TaV5Rh2 (space group P-4m2), -1% biaxial strain in the (001) plane by PET-OMAD-S (machine-learned potential) => elastic strain energy 3.739 meV/atom, average in-plane stress (tensile positive) -4.479 GPa